DFT results

According to HLE17, NaNbS2 [P-6m2] (-1% biaxial strain in the (0001) plane) has a me* of 0.69 mₑ.

According to HSE06+D3, SiBr4 [I-43m] (under an applied pressure of 1 GPa) (remark: doubtful: two programs disagree under rev-vdW-DF2) has a me* of 1.03 mₑ.

According to DFT (PBEsol), In2Al4As5P [P3m1] has a me* of 0.11 mₑ.

At the MS-PBEl level, Ga2Te5 [I4/m] (+3% uniaxial strain parallel to [100]) (remark: doubtful) shows a me* of 0.21 mₑ.

According to r2SCAN+rVV10, C10H22Cl4Se2Sn [C2/c] (at 0.5 GPa) (remark: doubtful) has a me* of 5.55 mₑ.

According to HISS, C18H10Cl2O2S2 [P-1] (-2.4% uniaxial strain along [100]) (remark: doubtful) has a me* of 5.69 mₑ.

At the HSE06+D3 level, SO2 [Aea2] (under an applied pressure of 2 GPa) shows a me* of 2.02 mₑ.

At the r2SCAN-L level, Al4SiC4 [P63mc] (under an applied pressure of 3 GPa) shows a me* of 0.34 mₑ.

At the DFT (PBEsol) level, CoRh3Sb4S4 [R3] (constrained to the CoRh3As4S4 lattice) shows a me* of 1.29 mₑ.

According to vdW-DF-C09, C3H3BrO2 [Cmc21] (under an applied pressure of 4 GPa) (remark: doubtful) has a me* of 2.75 mₑ.

At the DFT (PBEsol) level, CdAlBSnO6 [R3] shows a me* of 0.36 mₑ.

At the r2SCAN+D3(BJ) level, monoclinic benzene (C6H6) (under an applied pressure of 1.5 GPa) shows a me* of 1.18 mₑ.